First-principles data

formula	system	theory	remark	peak total electron-impact ionization cross section [Å²]
gaseous SiF(OH)	name: fluoro(hydroxo)silicon	binary-encounter-Bethe (BEB) theory on G0W0 levels//ωB97X-D3(BJ)	this method missed its lab check	5.99
gaseous SiCl2BrI	name: bromodichloroiodosilane	binary-encounter-Bethe (BEB) theory on Hartree-Fock orbitals with an ωB97M-V threshold	this method missed its lab check	17.2